{"formula": "H/Nb(110) with 4.3 H atoms nm⁻² adsorbed on the originally clean surface", "case": "reaction 1/2 H2(g) → H(surface), 0.92 nm² cell", "xc": "rev-vdW-DF2//r²SCAN+rVV10", "remark": "r2SCAN+rVV10 missed its lab check", "mean reaction energy between zero coverage and this coverage [eV]": -0.95, "mean ΔE_rxn from 3.3 nm⁻² up to this coverage [eV]": -0.95}
{"formula": "the reaction Ru(C2H5)Cp(CO)2* → Ru(cyclo[CCHCHCHCH])(C2H5)(CO)2* + H* on Ru(10-15) precovered with 8.9 CO per nm²", "case": "1.69 nm² cell", "xc": "harmonic transition-state theory on rev-vdW-DF2", "remark": "this method missed its lab check on clean surfaces' barriers; the barrier may be far too high, as the path may not begin at the reactant's lowest pose; any barrier to entering the layer is left out; may be too fast, as any rise to the separated fragments isn't counted", "common logarithm of the reaction probability per surface collision from the gas phase at 300 °C, layer blocking not included": 0.0}
{"formula": "Si2H6* → 2 SiH3* reaction on the mixed nickel/silicon-terminated NiSi(111) carrying 8.6 CO nm⁻²", "case": "1.16 nm² cell", "xc": "harmonic transition-state theory on rev-vdW-DF2", "remark": "this method missed its lab check on clean surfaces' barriers; the saddle has no imaginary mode on a rigid slab; the surface itself rearranges; the layer rearranges into a higher form than its reference, and a lower one may exist; DFT didn't follow the whole path", "common logarithm of the reaction probability per surface collision from the gas phase at 300 °C, layer blocking not included": -20.0}
{"formula": "clean GaAs(001)-c(4×4)β, strained by +3.0% in its plane", "case": "neutral Si atom on Ga's site, 1.35 nm² cell", "xc": "r²SCAN+rVV10", "mean Si–host bond length with Si two atomic layers below the topmost layer [Å]": 2.39, "mean Si–host nearest-neighbor distance in the fifth atomic layer [Å]": 2.42, "mean length of the Si atom's bonds to the host (in the seventh atomic layer) [Å]": 2.41, "mean nearest-neighbour Si–host distance in the ninth atomic layer [Å]": 2.42}
{"formula": "dicobalt hexacarbonyl tert-butylacetylene adsorbed on bare β-Ga2O3(010)", "case": "coverage 0.73 per nm², intact", "xc": "r²SCAN+rVV10", "remark": "the surface is metastable, as it has a lower form", "sum of the net atomic Bader charges over the adsorbate [e]": 0.14, "vacuum level shift ΔE_vac due to adsorption [eV]": -1.06}
{"formula": "gaseous BH2(OMe)", "case": "name: methoxyborane", "xc": "binary-encounter-Bethe (BEB) theory on G0W0 levels//ωB97X-D3(BJ)", "remark": "not checked against measurements", "12 eV total electron ionisation (EI) cross-section [Å²]": 0.0230, "15 eV total electron ionisation (EI) cross-section [Å²]": 0.543, "20 eV total electron ionisation (EI) cross-section [Å²]": 2.00, "30 eV total electron ionisation (EI) cross-section [Å²]": 4.41, "50 eV total electron ionisation (EI) cross-section [Å²]": 6.52, "70 eV total electron ionisation (EI) cross-section [Å²]": 7.06}
{"formula": "amorphous InGaZnO4 (cooled at 270 K/ps)", "case": "Ga atom (neighbours O at 1.88, 1.88, 1.92 and 2.05 Å; H at 1.68 Å; nearest metal Zn at 3.12 Å; 1.68 Å from the defect) at an O vacancy with one H 2.3 Å away (charge -1; as H on metal; the missing O was bonded to 2 In and 2 Zn; the metals nearest to the vacant site are Zn at 1.6 Å, In at 1.8 Å, Zn at 1.9 Å, In at 2.3 Å and Ga at 3.4 Å)", "xc": "HSE06 ΔSCF on r²SCAN geometries", "remark": "not checked against measurements; a learned potential made the glass; it may ionize in a larger cell; metals trap two of the electrons, and in HSE06 such forms are almost never as stable as charge +1; without the cell's charged background, about 0.2 eV higher per unit of positive charge", "Ga 2p XPS binding energy shift vs. the mean over Ga atoms in the defect-free film [eV]": -0.36}
{"formula": "(110) face of alpha-PdCl2", "case": "reaction Pd* + Cl* + CF3COOH(g) → Pd(CF3COO)* + HCl(g) at a top Pd atom (originally bonded to 4 Cl), 1.55 nm² cell", "xc": "HSE06-D3(BJ)//r²SCAN+rVV10", "remark": "not checked against measurements", "reaction energy for uptake of the ligand [eV]": 0.87}
{"formula": "gaseous PH(NiPr2)", "case": "name: (diisopropylamido)hydridophosphorus", "xc": "ωB97M-V//ωB97X-D3(BJ)", "remark": "not checked against measurements", "AEA [eV]": 0.70}
{"formula": "non-crystalline In–Ga–Zn oxide with [In]:[Ga]:[Zn] = 2:1:1", "case": "H atom (neighbours Ga at 1.55 Å (which has 3 O); nearest O at 2.52 and 2.59 Å) at an O vacancy with one H 2.3 Å away (charge -1; as H on metal; the missing O was bonded to 1 In and 2 Ga; the metals nearest to the vacant site are Ga at 1.7 Å, In at 1.7 Å, Ga at 2.2 Å, Zn at 3.2 Å and In at 3.2 Å)", "xc": "HSE06 on r²SCAN geometries", "remark": "such values missed their lab check, which had only other elements; a learned potential made the glass; it may ionize in a larger cell; metals trap two of the electrons, and in HSE06 such forms are almost never as stable as charge +1", "²H C_Q [MHz]": 0.082, "quadrupolar asymmetry parameter ηQ": 0.06}
{"formula": "zinc-blende-type AlN alloyed with Sr and Hf at cation fractions of 8.33% and 8.33%, respectively", "case": "stress-free, one quasi-random Al40Sr4Hf4N48 cell", "xc": "DFT-PBEsol", "remark": "not checked against measurements", "a [Å]": 4.507}
{"formula": "c-Si", "case": "sulfur–tin complex (S_{Si}–Sn_{Si}), charge +1, spin 1/2, about C3v symmetry, nucleus: S with 3 Si at 2.41 to 2.42 Å and 1 Sn at 2.65 Å, part of the defect, 2.41 Å from the atom with the most spin", "xc": "r²SCAN on HSE06 geometries", "remark": "probably depends on the cell's size; the isotropic part lacks core polarization", "A_iso(³³S) [MHz]": 284, "anisotropic ³³S hyperfine parameter b (A∥ = a + 2b) [MHz]": 1.63}
{"formula": "Ga-Zn-O in the amorphous phase (Ga:Zn at. ratio 5:1)", "case": "Ga atom (neighbours O at 1.92, 1.96, 1.99 and 2.06 Å; H at 1.60 Å; nearest metal Ga at 2.87 Å; 1.6 Å from the defect) at interstitial H (charge -1; as H on metal; nearest metals Ga at 1.6 Å, Zn at 2.0 Å, Ga at 3.1 Å, Zn at 3.1 Å and Zn at 3.2 Å)", "xc": "DFT-r2SCAN", "remark": "not checked against measurements; a learned potential made the glass; usually not the lowest form at this charge; includes a lasting rearrangement of the glass; without the cell's charged background, about 0.2 eV higher per unit of positive charge; with the core hole its sign may differ", "Ga 1s binding energy shift in the initial-state approximation, relative to the Ga mean in the pristine film [eV]": -0.11, "initial-state chemical shift of the Ga 1s XPS binding energy from the same atom's defect-free value [eV]": -0.27}
{"formula": "PtAl2", "sg": "Fm-3m", "case": "argon trapped by the platinum vacancy, Ar next to 8 Al, including the vacancy's formation, Ar taken from Ar gas, removed Pt referred to the pure element", "xc": "r²SCAN+rVV10 on rescaled r²SCAN geometries", "remark": "not checked against measurements", "solution energy without ZPE correction [eV]": 6.42, "E_sol incl. r2SCAN ZPE [eV]": 6.44}
{"formula": "SiFN(CH3)2* → SiN(CH3)2* + F* elementary reaction on Si-terminated ZrSi2 ((021) facet, axes c < a < b)", "xc": "optB88-vdW//rev-vdW-DF2", "remark": "not checked against measurements", "energy change of the surface reaction, each species adsorbed on its own [eV]": -0.25}
{"formula": "Zr-doped layered hexagonal Zn0.67Mg0.33O with charge-compensating cation vacancies (Zr on 4.17%, vacancies on 4.17% of cation sites), layers held flat", "case": "stress-free, one quasi-random Zn28Mg16Zr2O48 cell", "xc": "DFT-PBEsol", "remark": "the same calculation in HSE06 missed its lab check", "computed electronic band gap (counting any defect levels) [eV]": 1.53}
{"formula": "Si dangling bond (Si₂Ge back-bonds) near the interface of SiO2 with Si0.5Ge0.5(001) strained to the Si lattice", "case": "0.8 Å into the Si0.5Ge0.5 from interface 2, total charge 0, reaction: Si-H + NH3 → Si-NH2 + H2", "xc": "DFT-r2SCAN", "remark": "one path at one site in one model; may include a change elsewhere in the stack; not checked against measurements", "activation energy of the forward reaction [eV]": 1.04, "reverse activation energy [eV]": 1.08, "EFS − EIS [eV]": -0.04}
{"formula": "α-quartz SiO2", "sg": "P3221", "case": "boron–hafnium complex (B_{Si}–Hf_{Si}), charge 0, spin 1/2, about C1 symmetry, nucleus: Si with 4 O at 1.60 to 1.65 Å, 3.02 Å from the atom with the most spin", "xc": "PBEsol on HSE06 geometries", "local spin population from Voronoi analysis [electrons]": 0.001}
{"formula": "subsurface interstitial S under the Si-terminated MnP-type RhSi(011) surface", "case": "axes b < a < c, 1.3 S atoms/nm², most stable site 2.15 to 4.3 Å deep", "xc": "rev-vdW-DF2", "remark": "a whole plane shifted sideways, so it may depend on the slab's size", "lowest of the three vibrational frequencies of S (host atoms fixed) [cm-1]": 342, "middle of three vibrational eigenfrequencies with only the S atom free to move [cm-1]": 406, "vibrational wavenumber of S in the frozen host (highest of its three modes) [cm-1]": 424}
{"formula": "monoclinic HfO2", "sg": "P21/c", "case": "zirconium–hydrogen complex (Zr_{Hf}–H_{i}), charge 0, spin 1/2, about C1 symmetry, nucleus: Zr with 7 O at 2.14 to 2.25 Å and 1 H at 2.34 Å, part of the defect and with the most spin", "xc": "PBEsol on HSE06 geometries", "remark": "hardly checked against measurements for such a metal; this charge is never the stable one; much of the isotropic part may be the PAW potential's error; the isotropic part is numerically unsure by about 3 MHz; the orbital term is left out, and may be large; the isotropic part lacks core polarization", "⁹¹Zr isotropic hyperfine coupling constant [MHz]": 51.2}
{"formula": "bare TiN(100)", "case": "C atom (bonded to 3 H and Al) of intact adsorbed AlMeCl2, coverage 0.86 per nm²", "xc": "r²SCAN on r²SCAN+rVV10 geometries", "ground-state Bader charge of C [e]": -0.74, "atoms-in-molecules (AIM) charge on C with the core vacancy present and its charge counted [e]": -1.44, "Bader electrons gained by the adsorbate upon core-hole creation (overestimates the charge transfer)": 0.40}
{"formula": "TiAlN2", "sg": "I41/amd", "case": "aluminum-site rhodium (Rh_{Al}), an ordered alloy", "xc": "PBEsol on r²SCAN geometries", "remark": "not checked against measurements", "Rh impurity formation energy, referenced to bulk Rh and bulk Al [eV]": 4.46}
{"formula": "(110)-oriented InP with a clean surface", "case": "etch step *PH2 + *PH → *P + PH3(g) (PH3 forming from PH2 and a neighbouring PH; once the site has reacted with 3 HF), 1.47 nm² cell", "xc": "rev-vdW-DF2//r²SCAN+rVV10", "remark": "not checked against measurements; other bonds change too; the initial surface may have a lower form; the reference surface relaxed to a lower form", "reaction energy to the separated products, at the best site found [eV]": 1.10}
{"formula": "elementary step C2H5* → C2H4* + H* on the Al/Cu-terminated θ-CuAl2(101) surface", "xc": "harmonic transition-state theory on optB88-vdW//rev-vdW-DF2", "remark": "the same calculation in rev-vdW-DF2 missed its lab check on barriers", "200 °C forward rate constant, log10(k/s⁻¹)": -0.9, "300 °C forward rate constant, log10(k/s⁻¹)": 1.4, "400 °C forward rate constant, log10(k/s⁻¹)": 3.1, "log10 of the reverse rate constant in s⁻¹ at 300 °C, per site at unit coverages": 6.6}
{"formula": "AlCl3 adsorbed on the Al-terminated Ni2Al3(10-11) surface", "xc": "rev-vdW-DF2", "remark": "this method missed its lab check on binding energies", "harmonic ΔG_ads at 200 °C, 10 Pa [eV]": -1.31, "harmonic ΔG_ads at 300 °C, 10 Pa [eV]": -1.06, "harmonic ΔG_ads at 400 °C, 10 Pa [eV]": -0.82}
{"formula": "adsorbate-free Rh(111) surface", "case": "ordered monolayer of the phosphonic acid C6H2F5O3P (R-PO(OH)2 → RPO3H* + ½ H2, R = pentafluorophenyl), 4.02 molecules per nm², 2 per cell", "xc": "r²SCAN+rVV10 on rev-vdW-DF2 geometries", "remark": "this kind of calculation missed its lab check; such changes were mostly too negative", "ΔΦ [eV]": -0.37}
{"formula": "CoCp(CO)2 adsorbed on hydroxylated wurtzite ZnO(0001), with 5.6 bridging OH per nm²", "case": "coverage 0.92 per nm², intact", "xc": "HSE06-D3//r²SCAN+rVV10", "remark": "not checked against measurements; the slab has an unscreened polarization field; a bond of the surface opens", "adsorption energy (negative if bound) [eV]": -1.92}
{"formula": "Nb4N3", "sg": "I4/mmm", "case": "nitrogen-site silicon (Si_{N}), the lowest of the inequivalent sites, rich limits set by the pure elements or spontaneous vacancies, ignoring other compounds", "xc": "optB86b-vdW on r²SCAN geometries", "remark": "not checked against measurements", "defect formation energy of dissolved Si, Nb-rich chemical potentials, bulk Si reference [eV]": 2.75, "defect formation energy of dissolved Si, N-rich chemical potentials, bulk Si reference [eV]": 5.43}
{"formula": "Mn diffusion along the coincidence interface of Cu(111) with two sheets of graphene", "case": "matched at 12:13 surface cells, rotated by 16.1°, graphene strained by -1.5% and -1.5%", "xc": "RPBE+D4", "remark": "the same calculation in r2SCAN missed its lab check; an idealized interface", "E(substitutional Mn) − E(most stable Mn state there) [eV]": 0.00, "relative energy of the substitutional Mn–vacancy pair on Cu sites, referenced to the most stable Mn state there [eV]": 1.12}
{"formula": "unfunctionalized RuAl(110)", "case": "ordered monolayer of the sulfonic acid C12H26O3S (R-SO3H → RSO3* + ½ H2, R = dodecyl)", "xc": "r²SCAN+rVV10 on rev-vdW-DF2 geometries", "remark": "this kind of calculation missed its lab check; r2SCAN+rVV10's magnetism here may be an artefact", "packing density with the lower energy per molecule (3.19 vs. 3.99) [molecules/nm²]": 3.19}
{"formula": "diamond(111) surface, 1 ML H (one per top C atom)", "case": "etch step (*C)3CH + O(g) → (*C)3C• + OH(g) (O• taking H), 0.88 nm² cell", "xc": "r²SCAN+rVV10", "remark": "this method missed its lab check on barriers; a spin crossing wasn't calculated; no saddle was found; other bonds change too; semilocal DFT tends to lower or remove radicals' barriers; the barrier from the intact adsorbed state is unknown", "maximum energy climb along the path through desorption, from any state to a later one [eV]": 4.17}
{"formula": "4H-SiC", "sg": "P63mc", "case": "C on Si's site next to Mg on Si's site, 4H polytype, charge -1, spin 1/2, on the quasi-cubic site of Si and the quasi-cubic site of Si, about C1 symmetry, nucleus: C with 3 Si at 1.82 to 1.83 Å and 1 Mg at 2.08 Å, 3.42 Å from the atom with the most spin", "xc": "PBEsol on HSE06 geometries", "local spin population from Voronoi analysis [electrons]": 0.028}